Computed values

With PBEsol on HSE06 geometries, we obtain for B on C's site next to B on C's site in 3C-SiC (F-43m) (3C polytype, charge -1, spin 1/2, about C2v symmetry, nucleus: C with 4 Si at 1.87 to 1.90 Å, 3.11 Å from the atom with the most spin, mean of 4 alike) an isotropic ¹³C hyperfine coupling constant of 1.31 MHz, a dipolar ¹³C hyperfine coupling constant T (A∥ = a_iso + 2T) of 1.20 MHz and a Voronoi atomic spin population ρ of 0.010 electrons.
With r²SCAN on HSE06 geometries, we obtain for Be on C's site next to O on C's site in C (Fd-3m) (charge -1, spin 1/2, about Cs symmetry, nucleus: C with 4 C at 1.48 to 1.55 Å, 1.48 Å from the atom with the most spin, mean of 2 alike) (remark: in a test radical the isotropic part was over 25% off the all-electron value) an isotropic ¹³C hyperfine coupling constant of -29.2 MHz and a dipolar ¹³C hyperfine coupling constant T (A∥ = a_iso + 2T) of 1.01 MHz.